Simulation summary

- Ni5Cu (space group P4/mmm), (101) surface, 4.8 Å film: rMS-RPBEl net magnetic moment 0.6 μB per atom